{"compound": "Cu2ZnHfS4", "space_group": "I-42m", "system": "+1.6% biaxial strain in the (001) plane, other dimensions held", "method": "mBJ", "calculated smallest direct gap [eV]": 1.586}